Calculated properties

Q: What does DFT-r2SCAN give for a Zn atom (neighbours O at 1.94, 1.99, 2.07 and 2.21 Å; H at 1.78 Å; nearest metal In at 3.05 Å; 1.78 Å from the defect) at interstitial H (charge 0; as H on metal; nearest metals Zn at 1.7 Å, Zn at 1.8 Å, In at 2.4 Å, Zn at 3.2 Å and In at 3.3 Å) in amorphous In-Zn oxide (In:Zn = 1:1) (remark: a learned potential made the glass; the structure isn't a minimum in HSE06; the isotropic part lacks core polarization; this form is never the stable one in HSE06)?
A: The isotropic ⁶⁷Zn hyperfine coupling is -42.3 MHz, the principal ⁶⁷Zn hyperfine value (smallest in size) is -34.7 MHz, the principal ⁶⁷Zn hyperfine value (middle in size) is -36.0 MHz and the principal ⁶⁷Zn hyperfine value (largest in size) is -56.1 MHz.

Task: estimate the LAK on r2SCAN geometries result for a Zn atom (neighbours O at 1.97, 2.02, 2.04 and 2.06 Å; nearest metal Zn at 2.80 Å; 4.6 Å from the defect) at an O vacancy (charge +1; the missing O was bonded to 1 Ga and 3 Zn; nearest metals Ga at 1.8 Å, Zn at 2.1 Å, Zn at 2.9 Å, Zn at 3.1 Å and Ga at 3.3 Å) in InGaZnO4 quenched into the amorphous state at 3 K ps⁻¹ (remark: not checked against measurements; a learned potential made the glass; it may ionize in a larger cell; the isotropic part lacks core polarization; this form is never the stable one in HSE06).
Answer: isotropic ⁶⁷Zn hyperfine coupling 13.9 MHz, principal ⁶⁷Zn hyperfine value (smallest in size) 13.1 MHz, principal ⁶⁷Zn hyperfine value (middle in size) 13.5 MHz and principal ⁶⁷Zn hyperfine value (largest in size) 15.2 MHz

Q: What does LAK on r2SCAN geometries give for a Zn atom (neighbours O at 1.96, 1.98, 1.99 and 2.07 Å; nearest metal In at 2.98 Å; 2.23 Å from the defect) at an O vacancy (charge +1; the missing O was bonded to 1 Ga and 3 Zn; nearest metals Ga at 1.8 Å, Zn at 2.1 Å, Zn at 2.2 Å, Zn at 2.2 Å and In at 2.9 Å) in amorphous In-Ga-Zn oxide (In:Ga:Zn = 1:1:2) (remark: not checked against measurements; a learned potential made the glass; it may ionize in a larger cell; the isotropic part lacks core polarization; this form is never the stable one in HSE06)?
A: The isotropic ⁶⁷Zn hyperfine coupling is 15.2 MHz, the principal ⁶⁷Zn hyperfine value (smallest in size) is 12.3 MHz, the principal ⁶⁷Zn hyperfine value (middle in size) is 14.2 MHz and the principal ⁶⁷Zn hyperfine value (largest in size) is 19.1 MHz.

Q: What does LAK on r2SCAN geometries give for a Zn atom (neighbours O at 1.88, 1.91, 2.04 and 2.12 Å; nearest metal Zn at 2.80 Å; 2.62 Å from the defect) at an O vacancy (charge +1; the missing O was bonded to 1 Ga and 2 Zn; nearest metals Ga at 1.6 Å, Zn at 1.7 Å, Zn at 2.6 Å, Ga at 3.0 Å and Zn at 3.7 Å) in amorphous In-Ga-Zn oxide (In:Ga:Zn = 1:3:6) (remark: not checked against measurements; a learned potential made the glass; the isotropic part lacks core polarization; this form is never the stable one in HSE06)?
A: The isotropic ⁶⁷Zn hyperfine coupling is -6.5 MHz, the principal ⁶⁷Zn hyperfine value (smallest in size) is -6.3 MHz, the principal ⁶⁷Zn hyperfine value (middle in size) is -6.5 MHz and the principal ⁶⁷Zn hyperfine value (largest in size) is -6.8 MHz.